First-principles data

the Wulff shape of tetragonal (P42/nmc) Hf0.5Zr0.5O2 (indexed on the primitive cell, with water at a chemical potential of -1.5 eV from a free molecule's energy at 0 K, built from the faces (001), (100), (101), (110), (112)) was studied in r²SCAN+rVV10 (remark: not checked against measurements), where its area share of the (101) faces equals 56 %, its area share of the (001) faces equals 5 %, its area share of the (110) faces equals 14 %, its area share of the (100) faces equals 7 % and its area share of the (112) faces equals 17 %.